Calculations on yttrium orthoaluminate perovskite (temperature: 300) with r2SCAN yield a lattice thermal conductivity in its best direction at 300 K by the Boltzmann equation in r2SCAN of 12.31 W/(m K), a mean lattice thermal conductivity with one isotope of each element at 300 K by the Boltzmann equation in r2SCAN of 11.33 W/(m K), a share of the heat-carrying phonons' scattering that is by four-phonon collisions at 300 K by the Boltzmann equation in r2SCAN of 3.2 %, a free path beyond which half of the heat is carried at 300 K by the Boltzmann equation in r2SCAN of 80.8 nm, a lattice thermal conductivity along a at 300 K by the Boltzmann equation in r2SCAN of 9.72 W/(m K) and a lattice thermal conductivity along b at 300 K by the Boltzmann equation in r2SCAN of 12.31 W/(m K). In experiments on YAlO3 (Pnma), the thermal conductivity is 11 W/(m K) (orthorhombic).

With r2SCAN, we obtain for ZnWN2 (P63/mmc) a lattice thermal conductivity in its best direction at 300 K by the Boltzmann equation in r2SCAN of 22.28 W/(m K).

With r2SCAN+rVV10, we obtain for tetragonal CdZnTe2 (I-42d) a lattice thermal conductivity in its best direction at 300 K by the Boltzmann equation in r2SCAN of 5.50 W/(m K).

With r2SCAN, we obtain for orthorhombic LGSe a lattice thermal conductivity in its best direction at 300 K by the Boltzmann equation in r2SCAN of 8.49 W/(m K) and a rise in the lattice thermal conductivity in r2SCAN at 300 K with one isotope of each element of 3.31 %.

Calculations on CdI2-type silicon disulfide (P-3m1) with r2SCAN+rVV10 yield a lattice thermal conductivity in its best direction at 300 K by the Boltzmann equation in r2SCAN of 35.60 W/(m K).

Calculations on rhombohedral CdInSbSe (R3m) with r2SCAN+rVV10 yield a lattice thermal conductivity in its best direction at 300 K by the Boltzmann equation in r2SCAN of 6.01 W/(m K).

With r2SCAN+rVV10, we obtain for MgGeP2 (I-42d) a lattice thermal conductivity in its best direction at 300 K by the Boltzmann equation in r2SCAN of 24.85 W/(m K).

Calculations on stannite-type copper zinc germanium sulfide with r2SCAN+rVV10 yield a lattice thermal conductivity in its best direction at 300 K by the Boltzmann equation in r2SCAN of 10.76 W/(m K).